Calculated properties

a mean-field microkinetic model on optB88-vdW//rev-vdW-DF2 (worse than guessing on published processes) predicts that an AB-type thermal ALD process for Al3Ta on Al-terminated Al3Ta(110) (A = Ta(N(CH3)2)5, B = AlH(CH3)2) (doses: 10 Pa for 2 s then 100 Pa for 10 s, with 5 s purges) (remark: this model missed its lab check; the model has no sink for the precursor's carbon, so any that stays limits growth; the cycles deposit an excess of the co-reactant's metal, with solid AlN favoured; the co-reactant alone keeps depositing its own metal) has a net GPC (Ta, 300 °C) of 0.00 atoms/nm².